Calculated properties

With r2SCAN+D3(BJ), we obtain for a neutral interstitial O atom (Oᵢ) in PtSTe (space group C2/m) (36-atom supercell, elemental reference states) a defect formation energy of -0.8 eV.